DFT results

compound	case	theory	remark	initial-state In 1s binding energy relative to the average for indium in the defect-free film [eV]	initial-state In 1s core-level binding energy shift relative to the same atom in the defect-free structure [eV]
amorphous InGaZnO4	In atom (bonded to 5 O; to 6 O without the defect; 2.32 Å from the defect) at an O vacancy (charge +2; the missing O was bonded to 3 In and 1 Ga; nearest metals Ga at 2.2 Å, In at 2.2 Å, In at 2.3 Å, In at 2.6 Å and Ga at 3.4 Å)	r²SCAN	not checked against measurements; a learned potential made the glass; without the cell's charged background, about 0.2 eV higher per unit of positive charge; with the core hole its sign may differ	0.31	-0.04